Simulation summary

MACE-MPA-0 (machine-learned potential) predicts that InAl3AsSb3 (Pmm2, No. 25) has a modulus of rigidity (Hill average) of 23.61 GPa, a modulus of elasticity (Hill average) of 61.58 GPa, a VRH Poisson's ratio of 0.304, a hardness (Vickers, empirical estimate) of 3.565 GPa, a polycrystalline longitudinal elastic wave velocity vl of 4.325 km/s and a S-wave velocity of the polycrystalline material of 2.295 km/s.

PET-OMAD-S (machine-learned potential) gives LaZnGe (P63/mmc, No. 194) a modulus of rigidity (Hill average) of 46.64 GPa, a modulus of elasticity (Hill average) of 115.2 GPa, a C11 of 149.0 GPa, a C12 of 36.76 GPa, a C13 of 48.50 GPa and a C33 of 95.37 GPa.

PBEsol gives SrFe2O6 (P63/mcm) (on the lattice of SrRu2O6) a modulus of rigidity (Hill average) of 38.13 GPa, a modulus of elasticity (Hill average) of 95.57 GPa, a C11 of 151.0 GPa, a C12 of 51.44 GPa, a C13 of 30.54 GPa and a C33 of 84.66 GPa.

r2SCAN gives ThRhAs (F-43m, No. 216) (using the ThRhSb cell parameters) a modulus of rigidity (Hill average) of 23.12 GPa, a modulus of elasticity (Hill average) of 63.33 GPa, a C11 of 128.4 GPa, a C12 of 57.51 GPa and a C44 of 17.24 GPa.